compound; symmetry; method; worst-axis resistivity scaling figure of merit ρ0 × λ [×10⁻¹⁶ Ω m²]
hexagonal Sc4NiC2Bi; P-6m2, #187; r2SCAN; 204
monoclinic Ba5SrAu3; P2/m, #10; r2SCAN; 53.6
monoclinic La8Ag2Al; C2/m, #12; r2SCAN; 30.9
tetragonal Pd8Sn; I4/mmm, #139; r2SCAN; 9.03